Computed values

We ran r2SCAN-L on Nb2Ni3Co (space group #166) (remark: doubtful: it includes the strain energy of another functional's geometry) and found that its ΔHf is -0.15 eV atom⁻¹. When SrScIr4 (space group #216) is calculated with r2SCAN-L, the ΔHf is -0.50 eV atom⁻¹. When Cs2NaAlF6 (space group #225) is calculated with DFT-LDA, the ΔHf is -3.40 eV atom⁻¹. When CaYSeS (space group R3m) is calculated with TM, the ΔHf is -2.09 eV atom⁻¹. When VMo3N4 (space group #187) is calculated with rev-vdW-DF2, the ΔHf is -0.84 eV atom⁻¹. We ran DFT (PBEsol) on TlIn4I2Br3 (space group Imm2) and found that its ΔHf is -0.66 eV atom⁻¹. When Ti3VC2Si2 (space group #6) is calculated with AM05 (remark: doubtful: it includes the strain energy of another functional's geometry), the ΔHf is -0.74 eV atom⁻¹. When Hf2TiRh (space group #123) is calculated with DFT (PBEsol), the ΔHf is -0.43 eV atom⁻¹. We ran SevenNet-0 (machine-learned potential) on Ta2Mo2GeSi (space group P4mm) and found that its ΔHf is -0.46 eV atom⁻¹. We ran PBEsol+D3(BJ) on ZnHgSTe (space group Pmm2) (remark: doubtful: it includes the strain energy of another functional's geometry) and found that its ΔHf is -0.35 eV atom⁻¹. We ran r2SCAN meta-GGA on Rb2NbSeCl5 (space group #107) and found that its ΔHf is -1.79 eV atom⁻¹. We ran PET-MAD-S 1.6 (machine-learned potential) on TiTaNb4N6 (space group P-6m2) and found that its ΔHf is -1.43 eV atom⁻¹.